La2Ni4AuSi3 (P-4m2) / SevenNet-l3i5 (machine-learned potential) (remark: without LO-TO splitting) / highest phonon wavenumber at q = 0 (without LO–TO splitting): 343 cm^-1
Ni3Pt4Os (I4/mmm, #139) / GGA-PBEsol (remark: without LO-TO splitting) / highest phonon wavenumber at q = 0 (without LO–TO splitting): 242 cm^-1
Fe2UP2 (P4/nmm, #129) / MACE-MPA-0 (machine-learned potential) (remark: without LO-TO splitting) / highest phonon wavenumber at q = 0 (without LO–TO splitting): 362 cm^-1
PbRb2Se2O8 (R-3m, #166) / GGA-PBEsol (remark: without LO-TO splitting) / highest phonon wavenumber at q = 0 (without LO–TO splitting): 877 cm^-1